First-principles data

At the r2SCAN level, Ta4CN3 (Pm-3m) shows a median-to-maximum ratio of the plasma frequencies along the three principal axes of 1, a flat-surface absorptance averaged over the solar spectrum of 11 %, a light transmittance τ_v of a layer of thickness 10 nm under daylight illumination of 31 %, a −Re(ε)/Im(ε) at a wavelength of 633 nm of 2.77, a reflectivity at 633 nm of 88 % and a reflectivity difference ΔR between polarisations at λ = 633 nm of 0 points. At the r2SCAN, for the best-conducting or the mean polarisation level, Hf4AlC2 (Cmcm) (remark: above a zero of ε1 at 1.29 eV that is too damped to count) shows an energy of the lowest-lying plasmon mode for the most conducting or the mean polarization of 19.28 eV. At the r2SCAN level, LiMnTiO4 (P4322) shows a formation energy of -2.67 eV per atom. According to r2SCAN+rVV10, Sr-celsian (strontium aluminosilicate) (C2/c) has a maximum acousto-optic figure of merit M_2 for longitudinal waves of 0.59 10⁻¹⁵ s³/kg, a max. Brillouin FOM (n⁷p²/ρv) of 42.6 10⁻⁹ m² s/kg and an orientation-averaged dn/dp of 2.69 10⁻³ per GPa.